{"formula": "Pt₃PdGe₂Si₂", "sg": "Pm, No. 6", "xc": "GGA-PBE", "remark": "doubtful: it includes the strain energy of another functional's geometry", "energy of mixing from Pd2GeSi and Pt2GeSi in the Pmn21 structure [meV/atom]": -12.35}